compound	case	functional	remark	result
the reaction Ti(CH3)Br3* + H* → TiBr3* + CH4* on Al-terminated Al3Ti(110)	-	harmonic transition-state theory on RPBE//rev-vdW-DF2	-	log10 of the forward rate constant in s⁻¹ at 200 °C, per site at unit coverages 5.6; log10 of the forward rate constant in s⁻¹ at 300 °C, per site at unit coverages 7.0; log10 of the forward rate constant in s⁻¹ at 400 °C, per site at unit coverages 8.0
reaction RuCp2* → Ru(cyclo[CCHCHCHCH])(Cp)* + H* on Ru(0001) precovered with 7.5 H per nm²	surface cell area 1.59 nm²	harmonic transition-state theory on optB88-vdW//rev-vdW-DF2	the same calculation in rev-vdW-DF2 missed its lab check on clean surfaces' barriers; may be too fast, as any rise to the separated fragments isn't counted	decadic logarithm of the forward rate coefficient in s⁻¹ at 200 °C 11.3; decadic logarithm of the forward rate coefficient in s⁻¹ at 300 °C 11.5; decadic logarithm of the forward rate coefficient in s⁻¹ at 400 °C 11.7
Zn(C2H5)_ads + H_ads → Zn_ads + C2H6_ads on the (111) surface of nickel	-	harmonic transition-state theory on rev-vdW-DF2	this method missed its lab check on barriers	log10 of the forward rate constant in s⁻¹ at 200 °C, per site at unit coverages -1.6; log10 of the forward rate constant in s⁻¹ at 300 °C, per site at unit coverages 1.0; log10 of the forward rate constant in s⁻¹ at 400 °C, per site at unit coverages 2.8; log10 kb (s⁻¹ per site, unit coverages) at 300 °C 0.4
CH2CH* dissociation into CH2C* and H* on the Si-terminated C49-TiSi2(021) surface (a < c < b)	-	harmonic transition-state theory on RPBE//rev-vdW-DF2	-	decadic logarithm of the forward rate coefficient in s⁻¹ at 200 °C 5.4; decadic logarithm of the forward rate coefficient in s⁻¹ at 300 °C 6.7; decadic logarithm of the forward rate coefficient in s⁻¹ at 400 °C 7.6; log10 kb (s⁻¹ per site, unit coverages) at 300 °C 8.0
reaction Pt(CH3)2(cod)* → Pt(CH2)(CH3)(cod)* + H* on Si-terminated PtSi(011) (axes b < a < c)	cod: 1,5-cyclooctadiene	harmonic transition-state theory on RPBE//rev-vdW-DF2	it probably has a faster way to split	decadic logarithm of the forward rate coefficient in s⁻¹ at 200 °C 1.0; decadic logarithm of the forward rate coefficient in s⁻¹ at 300 °C 3.1; decadic logarithm of the forward rate coefficient in s⁻¹ at 400 °C 4.5; log10 kb (s⁻¹ per site, unit coverages) at 300 °C -2.5; common logarithm of the reaction probability per molecule striking the surface from the gas at 300 °C -14.0
the reaction CH3CH* → CH2CH* + H* on Si-terminated ZrSi2(021) (axes c < a < b)	-	harmonic transition-state theory on RPBE//rev-vdW-DF2	-	decadic logarithm of the forward rate coefficient in s⁻¹ at 200 °C 6.6; decadic logarithm of the forward rate coefficient in s⁻¹ at 300 °C 7.7; decadic logarithm of the forward rate coefficient in s⁻¹ at 400 °C 8.4; log10 kb (s⁻¹ per site, unit coverages) at 300 °C 5.2
elementary step cyclo[CH2CH2CH2CH2CH]_ads → cyclo[CH2CH2CH2CHCH]_ads + H_ads at the Al-terminated Al3Ta(110) surface	-	harmonic transition-state theory on RPBE//rev-vdW-DF2	-	decadic logarithm of the forward rate coefficient in s⁻¹ at 200 °C 3.2; decadic logarithm of the forward rate coefficient in s⁻¹ at 300 °C 5.0; decadic logarithm of the forward rate coefficient in s⁻¹ at 400 °C 6.2; log10 kb (s⁻¹ per site, unit coverages) at 300 °C 11.3
SiH2I(a) → SiHI(a) + H(a) on the Si-terminated (10-12) face of TaSi2	-	harmonic transition-state theory on optB88-vdW//rev-vdW-DF2	the same calculation in rev-vdW-DF2 missed its lab check on barriers	decadic logarithm of the forward rate coefficient in s⁻¹ at 200 °C 11.2; decadic logarithm of the forward rate coefficient in s⁻¹ at 300 °C 11.5; decadic logarithm of the forward rate coefficient in s⁻¹ at 400 °C 11.8; log10 kb (s⁻¹ per site, unit coverages) at 300 °C 9.6
F-transfer step from adsorbed BF2 to the Rh(111) surface, BF2* → BF* + F*	-	harmonic transition-state theory on RPBE//rev-vdW-DF2	-	decadic logarithm of the forward rate coefficient in s⁻¹ at 200 °C 2.0; decadic logarithm of the forward rate coefficient in s⁻¹ at 300 °C 3.8; decadic logarithm of the forward rate coefficient in s⁻¹ at 400 °C 5.2; log10 kb (s⁻¹ per site, unit coverages) at 300 °C 9.6
MoO2Cl2(a) → MoO2Cl(a) + Cl(a) on the Si-terminated (110) face of Mo3Si	-	harmonic transition-state theory on optB88-vdW//rev-vdW-DF2	the same calculation in rev-vdW-DF2 missed its lab check on barriers; it probably has a faster way to split	decadic logarithm of the forward rate coefficient in s⁻¹ at 200 °C 9.4; decadic logarithm of the forward rate coefficient in s⁻¹ at 300 °C 10.0; decadic logarithm of the forward rate coefficient in s⁻¹ at 400 °C 10.5; log10 kb (s⁻¹ per site, unit coverages) at 300 °C 8.3; common logarithm of the reaction probability per molecule striking the surface from the gas at 300 °C 0.0
H-transfer step from adsorbed CH2CH2OH to the Ir(111) surface, CH2CH2OH* → CHCH2OH* + H*	-	harmonic transition-state theory on r2SCAN+rVV10//rev-vdW-DF2	the same calculation in rev-vdW-DF2 missed its lab check on barriers	decadic logarithm of the forward rate coefficient in s⁻¹ at 200 °C 9.9; decadic logarithm of the forward rate coefficient in s⁻¹ at 300 °C 10.5; decadic logarithm of the forward rate coefficient in s⁻¹ at 400 °C 10.8; log10 kb (s⁻¹ per site, unit coverages) at 300 °C 7.6
the reaction Al(CH3CH(CH2)CH3)Cl* → AlCl* + CH3CH(CH2)CH3* on Al/Sc-terminated Al3Sc(111)	-	harmonic transition-state theory on r2SCAN+rVV10//rev-vdW-DF2	the same calculation in rev-vdW-DF2 missed its lab check on barriers	decadic logarithm of the forward rate coefficient in s⁻¹ at 200 °C 0.2; decadic logarithm of the forward rate coefficient in s⁻¹ at 300 °C 2.5; decadic logarithm of the forward rate coefficient in s⁻¹ at 400 °C 4.0; log10 kb (s⁻¹ per site, unit coverages) at 300 °C 5.0
breakdown of CC(O)O already adsorbed on copper (111) into CO2* and adsorbed C	-	harmonic transition-state theory on RPBE//rev-vdW-DF2	-	decadic logarithm of the forward rate coefficient in s⁻¹ at 200 °C 6.3; decadic logarithm of the forward rate coefficient in s⁻¹ at 300 °C 7.6; decadic logarithm of the forward rate coefficient in s⁻¹ at 400 °C 8.5; log10 kb (s⁻¹ per site, unit coverages) at 300 °C 6.5
the reaction SiH3N(CH3)2* → N(CH3)2* + SiH3* on Ru/Si-terminated CsCl-type RuSi(110)	-	harmonic transition-state theory on r2SCAN+rVV10//rev-vdW-DF2	the same calculation in rev-vdW-DF2 missed its lab check on barriers; the saddle has no imaginary mode on a rigid slab; it probably has a faster way to split	decadic logarithm of the forward rate coefficient in s⁻¹ at 200 °C 1.6; decadic logarithm of the forward rate coefficient in s⁻¹ at 300 °C 3.6; decadic logarithm of the forward rate coefficient in s⁻¹ at 400 °C 5.1; log10 kb (s⁻¹ per site, unit coverages) at 300 °C 9.2; common logarithm of the reaction probability per molecule striking the surface from the gas at 300 °C 0.0
the reaction MoH2Cp2* → MoH2(cyclo[CCHCHCHCH])(Cp)* + H* on Si-terminated tetragonal MoSi2(112) precovered with 15.7 Si per nm²	1.65 nm² cell	harmonic transition-state theory on optB88-vdW//rev-vdW-DF2	the same calculation in rev-vdW-DF2 missed its lab check on clean surfaces' barriers; the surface itself rearranges; the layer rearranges into a lower form than its reference; an adsorbed state may be short-lived; the barrier may be far too high, as the path may not begin at the reactant's lowest pose; the search may have missed a lower arrangement of the layer; the layer is metastable; may be too fast, as any rise to the separated fragments isn't counted	decadic logarithm of the forward rate coefficient in s⁻¹ at 200 °C -11.8; decadic logarithm of the forward rate coefficient in s⁻¹ at 300 °C -7.4; decadic logarithm of the forward rate coefficient in s⁻¹ at 400 °C -4.2
elementary step Mo(NH3)F2* → Mo(NH2)F2* + H* on β-Mo2N(001) (Mo/N termination)	-	harmonic transition-state theory on RPBE//rev-vdW-DF2	-	decadic logarithm of the forward rate coefficient in s⁻¹ at 200 °C 1.9; decadic logarithm of the forward rate coefficient in s⁻¹ at 300 °C 3.7; decadic logarithm of the forward rate coefficient in s⁻¹ at 400 °C 5.0; log10 kb (s⁻¹ per site, unit coverages) at 300 °C 0.0
H-transfer step from adsorbed CHCH2OH to the Co(0001) surface, CHCH2OH* → CCH2OH* + H*	-	harmonic transition-state theory on RPBE//rev-vdW-DF2	-	decadic logarithm of the forward rate coefficient in s⁻¹ at 200 °C 12.4; decadic logarithm of the forward rate coefficient in s⁻¹ at 300 °C 12.6; decadic logarithm of the forward rate coefficient in s⁻¹ at 400 °C 12.8; log10 kb (s⁻¹ per site, unit coverages) at 300 °C 7.4
reaction Ti(CH3)(Cp)* → Ti(Cp)* + CH3* on Si-terminated TiSi(210) (axes b < c < a)	-	harmonic transition-state theory on optB88-vdW//rev-vdW-DF2	the same calculation in rev-vdW-DF2 missed its lab check on barriers	decadic logarithm of the forward rate coefficient in s⁻¹ at 200 °C 1.4; decadic logarithm of the forward rate coefficient in s⁻¹ at 300 °C 3.6; decadic logarithm of the forward rate coefficient in s⁻¹ at 400 °C 5.2; log10 kb (s⁻¹ per site, unit coverages) at 300 °C 9.8
the reaction SiHCH3* → CH3* + SiH* on Co/Si-terminated CoSi(100)	-	harmonic transition-state theory on r2SCAN+rVV10//rev-vdW-DF2	the same calculation in rev-vdW-DF2 missed its lab check on barriers; the slab's lower magnetic state isn't used	decadic logarithm of the forward rate coefficient in s⁻¹ at 200 °C 0.9; decadic logarithm of the forward rate coefficient in s⁻¹ at 300 °C 3.0; decadic logarithm of the forward rate coefficient in s⁻¹ at 400 °C 4.4; log10 kb (s⁻¹ per site, unit coverages) at 300 °C 8.2
Br-transfer step from adsorbed BH2Br to the W(110) surface, BH2Br* → BH2* + Br*	-	harmonic transition-state theory on RPBE//rev-vdW-DF2	-	decadic logarithm of the forward rate coefficient in s⁻¹ at 200 °C 12.4; decadic logarithm of the forward rate coefficient in s⁻¹ at 300 °C 12.5; decadic logarithm of the forward rate coefficient in s⁻¹ at 400 °C 12.6; log10 kb (s⁻¹ per site, unit coverages) at 300 °C 4.1; common logarithm of the reaction probability per molecule striking the surface from the gas at 300 °C 0.0
the reaction CH2C(O)CHC(CH2)O* → CH2CCHC(CH2)O* + O* on Ni/Si-terminated NiSi(010) (axes b < a < c)	-	harmonic transition-state theory on rev-vdW-DF2	this method missed its lab check on barriers	decadic logarithm of the forward rate coefficient in s⁻¹ at 200 °C -1.0; decadic logarithm of the forward rate coefficient in s⁻¹ at 300 °C 1.5; decadic logarithm of the forward rate coefficient in s⁻¹ at 400 °C 3.3; log10 kb (s⁻¹ per site, unit coverages) at 300 °C -5.2
the reaction TaBr2* → TaBr* + Br* on N-terminated ε-TaN(10-11)	-	harmonic transition-state theory on optB88-vdW//rev-vdW-DF2	the same calculation in rev-vdW-DF2 missed its lab check on barriers	decadic logarithm of the forward rate coefficient in s⁻¹ at 200 °C 12.4; decadic logarithm of the forward rate coefficient in s⁻¹ at 300 °C 12.5; decadic logarithm of the forward rate coefficient in s⁻¹ at 400 °C 12.5; log10 kb (s⁻¹ per site, unit coverages) at 300 °C 8.7
step MoCl5* + Si* → MoCl4* + SiCl* on Mo(110) with a preadsorbed Si coverage of 10.7 nm⁻²	surface cell area 1.12 nm²	harmonic transition-state theory on RPBE//rev-vdW-DF2	an adsorbed state may be short-lived; it may split as it lands; the saddle has no imaginary mode on a rigid slab; the barrier may be too low, as DFT didn't follow the whole path; DFT didn't follow the whole path; may be too fast, as any rise to the separated fragments isn't counted	log10 of the forward rate constant in s⁻¹ at 200 °C, per site at unit coverages 2.3; log10 of the forward rate constant in s⁻¹ at 300 °C, per site at unit coverages 3.9; log10 of the forward rate constant in s⁻¹ at 400 °C, per site at unit coverages 5.0
surface reaction CH3C(C)CH3* → CH3C(C)CH2* + H* on the Al-terminated γ-TiAl(110) surface	-	harmonic transition-state theory on RPBE//rev-vdW-DF2	-	decadic logarithm of the forward rate coefficient in s⁻¹ at 200 °C 1.7; decadic logarithm of the forward rate coefficient in s⁻¹ at 300 °C 3.7; decadic logarithm of the forward rate coefficient in s⁻¹ at 400 °C 5.1; log10 kb (s⁻¹ per site, unit coverages) at 300 °C 2.5